Computed values

When YMg(CN₂)N in #160 is calculated with r2SCAN, the energy of formation is -1.08 eV per atom.

We ran HSE06 on Mg2Cd8Sb3As17 in C2 and found that its theoretical least direct gap is 1.26 eV.